First-principles data

Formula  Symmetry  System  Theory  Remark  Result
rhombohedral In(0001)  R-3m, #166  slab thickness = 22.7 Å  GGA-PBEsol  -  D(E) averaged from about 0.2 eV below to about 0.2 eV above E_F 0.512 states/eV per atom
HfTi3  -  thin (0001)-oriented layer, around 9 Å in thickness  DFT-LDA  -  D(E) averaged from about 0.2 eV below to about 0.2 eV above E_F 1.571 states/eV per atom
orthorhombic MoPt2(001)  Immm, #71  slab thickness = 8.4 Å  GGA-PBE  -  D(E) averaged from about 0.2 eV below to about 0.2 eV above E_F 0.944 states/eV per atom
cubic GeNiSi(110)  F-43m, #216  slab thickness = 4.0 Å  GGA-PBEsol  -  D(E) averaged from about 0.2 eV below to about 0.2 eV above E_F 0.438 states/eV per atom
TiTaAl4  Amm2  (010) surface, 7.8 Å film  revPBE  -  D(E) averaged from about 0.2 eV below to about 0.2 eV above E_F 0.503 states/eV per atom
monoclinic W3Ge2Si4  C2/m, #12  -  GGA-PBE  -  D(E) averaged from about 0.2 eV below to about 0.2 eV above E_F 0.113 states/eV per atom
monoclinic Ti3NbCN3(010)  Cm, #8  slab thickness = 4.5 Å  GGA-PBEsol  -  D(E) averaged from about 0.2 eV below to about 0.2 eV above E_F 0.485 states/eV per atom
cubic NiSiAs(110)  F-43m, #216  slab thickness = 7.9 Å  r²SCAN  doubtful  D(E) averaged from about 0.2 eV below to about 0.2 eV above E_F 0.330 states/eV per atom
monoclinic FeVSi2(100)  P21, #4  slab thickness = 4.6 Å  GGA-PBEsol  doubtful  D(E) averaged from about 0.2 eV below to about 0.2 eV above E_F 0.798 states/eV per atom
monoclinic TiZrPTe2  C2/m, #12  freestanding sheet, thickness of 2 layers  optB88-vdW  -  D(E) averaged from about 0.2 eV below to about 0.2 eV above E_F 0.457 states/eV per atom
α-Ti(0001)  P63/mmc, #194  slab thickness = 9.2 Å  GGA-PBEsol  -  D(E) averaged from about 0.2 eV below to about 0.2 eV above E_F 1.685 states/eV per atom
PdHg  -  thin (110)-oriented layer, around 11 Å in thickness  r²SCAN  -  D(E) averaged from about 0.2 eV below to about 0.2 eV above E_F 0.326 states/eV per atom
B2 IrAl(110)  -  slab thickness = 8.5 Å  GGA-PBE  -  D(E) averaged from about 0.2 eV below to about 0.2 eV above E_F 0.417 states/eV per atom
FeB-type TiSi  Pnma  (001) surface, 9.9 Å film  GGA-PBEsol  -  D(E) averaged from about 0.2 eV below to about 0.2 eV above E_F 0.844 states/eV per atom
orthorhombic VW2N3(010)  Amm2, #38  slab thickness = 4.3 Å  r2SCAN+SOC  -  D(E) averaged from about 0.2 eV below to about 0.2 eV above E_F 0.642 states/eV per atom
Fe2CoO3  -  thin (001)-oriented layer, around 13 angstroms thick, outermost iron swapped out for manganese  GGA-PBEsol  -  D(E) averaged from about 0.2 eV below to about 0.2 eV above E_F 0.537 states/eV per atom; degree of spin polarisation around E_F -73.40 %; largest atomic spin magnetic moment 4.204 μB
orthorhombic TaNbW2Mo2  Amm2, #38  -  GGA-PBE  -  D(E) averaged from about 0.2 eV below to about 0.2 eV above E_F 0.478 states/eV per atom
IrTe2  Pa-3  (001) surface, 13.1 Å film  vdW-DF-cx  -  D(E) averaged from about 0.2 eV below to about 0.2 eV above E_F 0.460 states/eV per atom
FeSe  -  thin (10-10)-oriented layer, around 10 angstroms thick, outermost selenium swapped out for sulfur  GGA-PBE  -  D(E) averaged from about 0.2 eV below to about 0.2 eV above E_F 1.130 states/eV per atom; degree of spin polarisation around E_F -36.86 %; largest atomic spin magnetic moment 2.370 μB
AgCuIn4  -  thin (100)-oriented layer, around 10 angstroms thick, outermost indium swapped out for palladium  r²SCAN  doubtful  D(E) averaged from about 0.2 eV below to about 0.2 eV above E_F 0.280 states/eV per atom
B2 CoFe(110)  Pm-3m, #221  slab thickness = 6.0 Å  GGA-PBE  -  D(E) averaged from about 0.2 eV below to about 0.2 eV above E_F 0.775 states/eV per atom; degree of spin polarisation around E_F -53.94 %; largest atomic spin magnetic moment 2.882 μB
hexagonal close-packed Li(0001)  -  slab thickness = 15.0 Å  r²SCAN  -  D(E) averaged from about 0.2 eV below to about 0.2 eV above E_F 0.473 states/eV per atom
ZrC  -  thin (001)-oriented layer, around 12 angstroms thick, outermost zirconium swapped out for niobium  GGA-PBE  -  D(E) averaged from about 0.2 eV below to about 0.2 eV above E_F 0.181 states/eV per atom
trigonal AuCuSnBi  P3m1, #156  -  r²SCAN  -  D(E) averaged from about 0.2 eV below to about 0.2 eV above E_F 0.425 states/eV per atom; average band velocity magnitude at E_F 8.452 10⁵ m/s